Simulation summary

We ran DFT-r2SCAN on Se on O's site in ZrO2 (P42/nmc) (remark: this charge state isn't settled) and found that its Se–Zr nearest-neighbour bond length for charge -2 is 2.41 Å, its displacement of Se from the lattice site in charge state -2 is 0.38 Å, its Se–Zr nearest-neighbour bond length for charge -4 is 2.51 Å and its displacement of Se from the lattice site in charge state -4 is 0.42 Å.